First-principles data

ωB97M-V/SMD//B3LYP-D4 predicts that the intermediate in the aqueous cleavage of the Ge-H bond of GeH(GeH3)2-H (a cluster model of germanium) by NH2O⁻ (3 further explicit waters, etchant at 1 mol/L, associative path; at this point: adduct) has a Ge(central)–H(leaving) Wiberg index of 0.93, a central Ge atomic charge (IAO) of 0.31 e, an IAO partial charge of the leaving hydrogen atom of -0.10 e and a new-bond Ge–O Wiberg index of 0.24.